First-principles data

We ran GGA-PBE on the (010) surface of GeSiN2O (space group Cm) (4.5 Å film) and found that its surface energy is 1.94 J/m².